First-principles data

Crystal & Symmetry & System & Theory & Remark & Result & expt. \\
\hline
Cd₄HgS₅ & R3m & - & MACE-MPA-0 (machine-learned potential) & - & elastic tensor component C44 12.42 GPa; νH 0.370; vL (polycrystal) 3.709 km/s; transverse elastic wave velocity in the polycrystal 1.684 km/s; Debye temperature from elastic constants 189.7 K & - \\
MoRu2Ir2Al4 & P3m1 & neutral Al vacancy (next to 6 Al and 4 Ir), 36-atom cell, from the pure elements & rev-vdW-DF2 & doubtful: it includes the strain energy of another functional's geometry & energy of formation 1.18 eV & - \\
Bi₂Sb₂SeSTe₄ & Cm & - & r2SCAN+rVV10 & doubtful: it includes the strain energy of another functional's geometry & formation energy from the elements -0.25 eV per atom & - \\
orthorhombic BaTiO₃ & - & neutral Ti vacancy defect (VTi), (001) biaxial strain ε = +2.4%, 30-atom cell, relative to the pure elements & DFT (LDA) & - & energy of formation 15.01 eV & - \\
TiSTe & P3m1 & ultrathin sheet, 3-layer slab & DFT (LDA) & doubtful & work function Φ 5.42 eV & - \\
marcasite FeTe₂ & - & (001) surface plane, 5.8 Å slab & DFT-PBE & doubtful: it includes the strain energy of another functional's geometry & E_surf 1.35 J/m^2 & - \\
ZnSnS₃ & R3c & neutral Zn-on-Sn antisite (ZnSn), 30 atoms per supercell & PBEsol+D3(BJ) & doubtful: the moment doesn't fit the electron count, so bands are partly filled on this k-mesh & theoretical energy gap between occupied and unoccupied states 0.000 eV & - \\
BeMgO₂ & P3m1 & (112̄0) surface plane, 9.1 Å slab & DFT (r2SCAN) & - & ionization energy 5.63 eV & - \\
CdZnSe₂ & P3m1 & (112̄0) surface plane, 12.4 Å slab & DFT-PBEsol & - & E_surf 0.28 J/m^2 & - \\
TaMoS₄ & Pm & ultrathin sheet, 2-layer slab & PBE+D3(BJ) & - & work function Φ 5.92 eV & - \\
AlB2N2P & Imm2 & (100) surface, 5.3 Å film & DFT (r2SCAN) & - & ionization energy 4.48 eV & - \\
HfZr₂N₃ & I4/mmm & neutral Hf vacancy defect (VHf), vs. pure elements, 30 atoms/cell & SevenNet-l3i5 (machine-learned potential) & - & energy of formation 2.54 eV & - \\
L12 PdAu₃ & - & (111) surface plane, 9.5 Å slab & vdW-DF2 & - & work function Φ 5.42 eV & - \\
WZ InP & - & (101̄0) surface plane, 7.3 Å slab & DFT-PBEsol & - & ionization energy 5.22 eV & InP (phase not stated): ionisation energy 5.69 eV (photothreshold) \\
SnP₂S₆ & R3 & ultrathin sheet, 1-layer & HSE06@PBE & - & ionization energy 6.85 eV & - \\
hexagonal CdTe & - & neutral Cu interstitial defect (Cuᵢ), 36-atom simulation cell, Te-rich chemical potentials & PBE+D3(BJ) & doubtful: it includes the strain energy of another functional's geometry & energy of formation 2.28 eV & - \\
Pt4S2Se3Te3 & P3m1 & Sb substituting for Te (site 2 of 3), 1 in 9 & PBE+D3(BJ) & - & lattice parameter along the a axis 3.840 Å; unit-cell parameter c 19.25 Å; average distance from the dopant site to its 3 nearest neighbors 2.619 Å; ΔV/V (per-atom volumes) -0.168 % & - \\
Ti₄NbRu₅ & P4/m & (101) surface plane, 8.4 Å slab & r2SCAN+rVV10 & - & density of states N(E) averaged over approximately EF ± 0.2 eV 0.715 states/eV per atom & - \\
α-Cr & - & - & DFT (LDA) & - & density of states N(E) averaged over approximately EF ± 0.2 eV 0.688 states/eV per atom; average electron speed at the Fermi level 5.430 10⁵ m/s & - \\
NaAlSTe & Pmm2 & As substituting for Te (AsTe), substituted fraction x = 1/8 & DFT (r2SCAN) & - & lattice parameter along the a axis 3.811 Å; unit-cell parameter b 4.169 Å; unit-cell parameter c 6.950 Å; average distance from the dopant site to its 2 nearest neighbors 2.433 Å; ΔV/V (per-atom volumes) -1.745 % & - \\
Hf₃AlN & Cmcm & Cl substituting for N (ClN), substituted fraction x = 1/6 & rSCAN & - & density of states N(E) averaged over approximately EF ± 0.4 eV 0.425 states/eV per atom & - \\
NbSTe & R3m & sheet, 3 layers & PBE+D3(BJ) & - & cleaving energy 0.68 J/m^2 & - \\
α-cristobalite SiO₂ & - & - & HSE06@PBE & - & theoretical VBM–CBM gap 7.41 eV & SiO2 (amorphous): band gap 9.3 eV (photoconductivity) \\
L12 Fe₃Ni & - & (111) surface plane, 8.3 Å slab & WC & doubtful: it includes the strain energy of another functional's geometry & E_surf 2.43 J/m^2 & - \\